According to CHGNet 0.3.0 (machine-learned potential), In3N4Sc (space group No. 160) has a bulk elastic modulus of 106 GPa.
According to PET-OMat-S (machine-learned potential), NbWCo4 (space group P-6m2) has a bulk elastic modulus of 215 GPa.